At the r²SCAN level, the complex formed by a F dopant on an O site and an In vacancy defect in c-indium(III) oxide (In site with 6 O ligands, mean bond length 2.19 Å, net spin moment 1 μB when the charge is +1 and 0 μB when it is 0) (remark: one charge is never the lowest (negative U); a lower electronic state was found; such values missed their lab check) shows an E(q = +1, Req of q = 0) − E(q = +1, Req of q = +1) of 0.99 eV, a SHR in charge state +1, from the geometry of charge state 0 of 29, an accepting-mode phonon energy ħΩ for charge state +1, along the +1/0 configuration coordinate of 29 meV, an E(q = 0, Req of q = +1) − E(q = 0, Req of q = 0) of 1.21 eV, a SHR in charge state 0, from the geometry of charge state +1 of 37 and an accepting-mode phonon energy ħΩ for charge state 0, along the +1/0 configuration coordinate of 29 meV. According to DD-r2SCAN, the complex formed by an Al dopant on a Si site and a H interstitial in sinoite (disilicon dinitride oxide) (charge-state-specific ground-state geometry) (remark: not checked against measurements) has a defect relaxation volume in charge state +1 at EF = E_VBM of 2.1 Å^3 and a charge-state +1 relaxation volume, Fermi level pinned to the conduction band edge of 12.3 Å^3. At the HISS level, H_i in a-In-Ga-Mg-O (In:Ga:Mg = 1:1:1) (mean of the values at the individual sites) (remark: a learned potential made the glass; not checked against measurements; some of its traps are shallow in r2SCAN, and may ionise in a larger cell) shows an E_CBM - E(-1/+1) of 0.00 eV and a position of the +1/-1 charge-state transition below the conduction band bottom, once each charge state has taken any downhill hop of -0.05 eV. According to one-shot HSE06 on r2SCAN+rVV10 orbitals and geometries, a slab model of the monoclinic HfO2 (-111) surface (P21/c, free-standing, 6 cation layers) (2 H2O per face per 44 Å² cell, with 2 Y substituting Hf and 1 O vacancy in the same cell, dopants in the central layers) (remark: not checked against measurements) has a dissolution energy of bixbyite Y2O3 with displaced host cations forming monoclinic HfO2 of 0.786 eV per Y.